rev-vdW-DF2//r²SCAN+rVV10 predicts that tetrakis(tert-butoxo)hafnium adsorbed on a full inhibitor layer of butylphosphonic acid (bound by BuPO3H2 + OH* → PC4H10O3* + H2O; 3.4 per nm²), less one molecule per cell, on a-SiO2 slab with 4.1 surface OH per nm² (1.45 nm² cell) (remark: not checked against measurements; one patch of a glass that a learned potential made; the slab has a lower form) has a ΔE_ads for the molecularly adsorbed state (negative = stable) of -0.84 eV.